[r2SCAN] Li2SrHfO4 (I-42m, no. 121): computed electronic band gap = 5.03 eV
[r2SCAN] BaNb4O11 (11-20) surface (P6322, no. 182): VBM depth below vacuum = 6.65 eV
[r2SCAN+rVV10] α-Al(100)/orthorhombic Ba2PdF6(100) interface (remark: this method failed a lab check: work of separation): work of separation per unit area = 1.01 J m⁻²
[r2SCAN+rVV10] Cr(110) on a VN(110) substrate: interface separation energy = 4.19 J m⁻², W_adh (upper limit 2 × metal surface energy) = 4.19 J m⁻², Young contact angle θ_Y = 70.3 deg, interface spacing = 1.79 Å
[r2SCAN] HfRuRhIn (F-43m, no. 216): total magnetic moment per atom = 0.00 μ_B/atom
[r2SCAN+rVV10 with HSE06 band edges] film of β-PbF2(110) on tetragonal AgInSe2(110): VBO (film relative to the substrate) = -2.08 eV, CBO (film relative to the substrate) = 2.47 eV
[HSE06 + spin-orbit coupling] GaAs1−xPx (x = 0.0625)/InxAl1−xP (x = 0.0625) (substrate: GaAs(001)): CBO (second layer relative to the first layer) = -0.288 eV, VBO (first layer relative to the second layer) = 0.853 eV, computed E_g(first layer) = 1.35 eV, computed E_g(second layer) = 1.92 eV
[r2SCAN+rVV10] Ca2PbTiO6 (P21/c), partner: Ag(001): DFT (r2SCAN+rVV10) work of adhesion to the silver (001) surface = 1.80 J m⁻²
[HSE06 + spin-orbit coupling] GaN/InxGa1−xN (x = 0.25) (substrate: GaN(10−10)) (remark: this method failed a lab check: barrier for holes): VBO (first layer relative to the second layer) = -0.204 eV
[r2SCAN+rVV10] cubic LiBr(100)/tetragonal InGaP2(112) [zincblende (110)] interface, fit 3: work of separation per unit area = 0.212 J m⁻², shortest interatomic distance across the interface = 2.79 Å, interfacial dipole shift = -0.555 eV
[r2SCAN+rVV10 with HSE06 band edges] tetragonal ZrAl3(001)/cubic CdF2(111) interface (remark: this method failed a lab check: a barrier's change between two metals on one substrate): n-type barrier height = 0.0516 eV, p-type barrier height = 5.17 eV
[r2SCAN+rVV10 with HSE06 band edges] Pnma CaZrO3(100) on R3c BiFeO3(11-20): VBO (film relative to the substrate) = -1.08 eV, CBO (film relative to the substrate) = 1.18 eV
[r2SCAN+rVV10] cubic YH2(110)/rock-salt MgO(100) interface (remark: this method failed a lab check: work of separation): work of separation per unit area = 0.824 J m⁻²
[r2SCAN+rVV10] orthorhombic BeSiN2(100)/orthorhombic PbZrO3(011) interface: work of separation per unit area = 1.94 J m⁻², shortest interatomic distance across the interface = 1.64 Å, interfacial dipole shift = 0.735 eV
[r2SCAN+rVV10 with HSE06 band edges] film of cubic SrO(100) on cubic ZnS(110): VBO (film relative to the substrate) = -0.483 eV, CBO (film relative to the substrate) = 0.888 eV
[r2SCAN+rVV10] monolayer WS2 on TiTe2: work of adhesion W_adh for rigid separation = 0.272 J m⁻², interface distance d = 3.56 Å, contact work function = 5.03 eV, change in vacuum level upon adsorption of the 2D material = -0.0361 eV